Crystal & Symmetry & Theory & Result & measured \\
\hline
In2CrGeO8 & Amm2 & r2SCAN meta-GGA & theoretical density 5.03 g/cm³; atomisation energy per atom 4.66 eV atom⁻¹ & - \\
BaAuP & P6_3/mmc & r2SCAN+rVV10 & theoretical density 7.98 g/cm³; atomisation energy per atom 4.23 eV atom⁻¹; total density of states (TDOS) at EF 0.08 per eV per atom & - \\
orthorhombic CaTiO3 & Pnma & r2SCAN+rVV10 & theoretical density 4.08 g/cm³; formation energy with respect to competing phases -41 meV atom⁻¹; atomisation energy per atom 6.65 eV atom⁻¹ & density = 4.1 g/cm³ (293 K) \\
TcFeAl4 & F222 & r2SCAN meta-GGA & theoretical density 5.27 g/cm³; formation energy with respect to competing phases 63 meV atom⁻¹; atomisation energy per atom 4.56 eV atom⁻¹; total density of states (TDOS) at EF 0.48 per eV per atom & - \\
ErNi2Sn & Fm-3m & r2SCAN meta-GGA & theoretical density 10.30 g/cm³; formation energy with respect to competing phases 61 meV atom⁻¹; total density of states (TDOS) at EF 0.66 per eV per atom & - \\
Ni2IrPt2 & I4mm & r2SCAN meta-GGA & theoretical density 17.43 g/cm³; formation energy with respect to competing phases 61 meV atom⁻¹; atomisation energy per atom 5.60 eV atom⁻¹; total density of states (TDOS) at EF 0.92 per eV per atom & - \\
β-MoB2 & R-3m & r2SCAN+rVV10 & theoretical density 7.16 g/cm³; formation energy with respect to competing phases -56 meV atom⁻¹; atomisation energy per atom 6.66 eV atom⁻¹; total density of states (TDOS) at EF 0.30 per eV per atom & density = 7.12 g/cm³ (rhomb); MoB2 (hexagonal, P6/mmm): cohesive energy = 6.55 eV per atom (atomization energy from thermochemical data at 298 K) \\
YZr2W3Re3 & P-3m1 & r2SCAN meta-GGA & theoretical density 13.89 g/cm³; formation energy with respect to competing phases 23 meV atom⁻¹; atomisation energy per atom 7.10 eV atom⁻¹; total density of states (TDOS) at EF 0.46 per eV per atom & - \\